Crystal, Case, Method, Remark, net number of Si atoms deposited per unit area per cycle at 400 °C [atoms/nm²], net number of Ti atoms deposited per unit area per cycle at 400 °C [atoms/nm²]
"thermal ALD of TiSi2 from Ti(CH3CH(CH3)O)4 first and Si3H8 second, on an Si-terminated C49-TiSi2(021) surface with a < c < b", "doses: 10 Pa for 2 s then 100 Pa for 10 s, with 5 s purges", a mean-field microkinetic model on RPBE//rev-vdW-DF2 (worse than guessing on published processes), "this model missed its lab check; growth from the precursor alone may be false; the model has no sink for the precursor's carbon, so any that stays limits growth; no growth of TiSi2; that may be false, as this functional puts deposition too far uphill", 0.00, 0.00